Formula; Symmetry; Functional; Remark; Resistivity at 300 K [μΩ cm]
AuCu7; Fm-3m; PBEsol; -; 3
scandium nitride Sc₃N; R3̄c, No. 167; r²SCAN; doubtful; 98
SrLaAg2As2; P-3m1; r²SCAN; -; 90
barium nickel silicide BaNi₂Si; Pmmn, No. 59; r²SCAN; -; 19